Calculated properties

formula	theory	remark	result
cleavage of hydrogen from surface-bound TiH(CH₃)Cl₂, with Ti(CH₃)Cl₂ and H both staying adsorbed, on Al₃Ti(110) terminated by aluminum	rev-vdW-DF2	-	length of the breaking Ti-H bond in the transition state 3.02 Å; abs(ν_imag) at the TS, rigid slab 526 cm-1; net QTAIM charge on the adsorbate in the transition state -1.79 e; zero-point energy correction to the forward activation energy -0.09 eV
TiHNCl* → TiNCl* + H* on N/Ti-terminated TiN(100)	rev-vdW-DF2	-	length of the breaking Ti-H bond in the transition state 2.19 Å; abs(ν_imag) at the TS, rigid slab 1225 cm-1; net QTAIM charge on the adsorbate in the transition state -0.50 e; zero-point energy correction to the forward activation energy -0.05 eV
the reaction TiHBr3* + H* → TiBr3* + H2* on Al-terminated γ-TiAl(110)	rev-vdW-DF2	the saddle is only one stage's, and another may be higher; a lower path, on which other bonds change too, may exist; DFT didn't follow the whole path	length of the breaking Ti-H bond in the transition state 1.81 Å; forming H–H bond length in the transition state 1.27 Å; abs(ν_imag) at the TS, rigid slab 655 cm-1; net QTAIM charge on the adsorbate in the transition state -1.59 e; zero-point energy correction to the forward activation energy -0.06 eV